Computed values

zero-bias MIM junction of FE Hf<sub>0.5</sub>Zr<sub>0.5</sub>O<sub>2</sub>(001) (Pca2_1) with W(110) on both sides, abrupt-interface single-domain slab with 8 cation planes, ordered cation arrangement, film lattice imposed in plane on bcc W, zero of polarization at cubic fluorite, 1/2 F inserted at the top interface per topmost cation, P toward the top electrode / r²SCAN+rVV10 (remark: not checked against measurements) / through-thickness electric field in the film (positive along P, negative against it): 3.2 MV/cm
slab of Pca2_1 Hf<sub>0.5</sub>Zr<sub>0.5</sub>O<sub>2</sub>(111) in contact on both sides with the (111) surface of short-circuited platinum electrodes, 6 cation planes thick, ordered alloy, fcc Pt strained to fit the film, abrupt single-domain model, polarization counted from cubic fluorite, with 1/2 O removed for each outermost cation at its top interface, polarized away from the top interface / LDA on r²SCAN+rVV10 geometries (remark: not checked against measurements) / through-thickness electric field in the film (positive along P, negative against it): 1.4 MV/cm
a shorted capacitor of tetragonal (P4mm) BaTiO3 (001) between Ru(0001) electrodes, 11 cation planes thick, ending in BaO, hcp Ru strained to fit the film, single domain / PBEsol on r²SCAN+rVV10 geometries (remark: not checked against measurements; an interface reacted) / through-thickness electric field in the film (positive along P, negative against it): 0.7 MV/cm
Ru(0001)/w-AlN(0001)/Ru(0001) junction in short circuit, 8 cation planes thick, hcp Ru strained to fit the film, abrupt single-domain model, with 1/3 H added for each outermost cation at its top interface, polarized toward the top interface / r²SCAN+rVV10 (remark: not checked against measurements) / through-thickness electric field in the film (positive along P, negative against it): 0.6 MV/cm